Calculated properties

- NaCl-type gadolinium monoarsenide: PBE0 formation energy -1.71 eV per atom [observed: formation enthalpy = -74.4 kcal/mol, or -1.61 eV/atom (NaCl structure)]